First-principles data

[rSCAN] antiperovskite Ba3SnO [Pm-3m, no. 221]: calculated band-gap energy = 0.00 eV